Simulation summary

ZnSe (R3m), (11$\bar{2}$0) surface plane, 8.0 Å thick film
functional: LDA
calculated band gap: 1.9 eV
measured: bulk ZnSe (cubic, F-43m): band gap = 2.8 eV

ordered Cd$_{0.4}$Hg$_{0.4}$Zn$_{0.2}$S (Cm), (010) surface plane, 8.1 Å thick film
functional: r²SCAN
calculated band gap: 1.7 eV

Ta3NbC (C2/m)
functional: HSE12s
calculated band gap: 0.0 eV

Ag$_3$Zn$_3$In (P6$_3$/m), (0001) surface plane, 7.0 Å thick film
functional: HSE
calculated band gap: 0.0 eV

Ti6In2N, (111) film, about 10 Å thick (on the ordered crystal's own axes), with Al for the outermost In
functional: r²SCAN
calculated band gap: 0.0 eV

Rb$_6$TeSF$_2$ (Fm$\bar{3}$m)
functional: HSE
calculated band gap: 2.9 eV

BaMgS$_2$ (Pmmn), (100) surface plane, 12.5 Å thick film
functional: HSE
calculated band gap: 3.5 eV

Ru$_3$Ir$_2$NiAl$_2$ (P4/mmm), (110) surface plane, 3.9 Å thick film
functional: HSE
calculated band gap: 0.0 eV

Ti$_3$Nb$_2$Ru$_5$ (P4/mmm), (101) surface plane, 9.0 Å thick film
functional: r2SCAN+SOC
calculated band gap: 0.0 eV

ordered HgSe$_{0.5}$Te$_{0.5}$ (Pmn2$_1$), (100) surface plane, 6.7 Å thick film
functional: HSE
calculated band gap: 1.4 eV

cuprite Cu$_2$O, (311) surface plane, 5.1 Å thick film
functional: HISS
calculated band gap: 2.5 eV
measured: bulk Cu2O (Pn-3m): band gap = 2.0 eV (bulk)

Ag$_7$Zn$_2$Ga$_2$ (Imm2), (010) surface plane, 11.7 Å thick film
functional: HSE
calculated band gap: 0.0 eV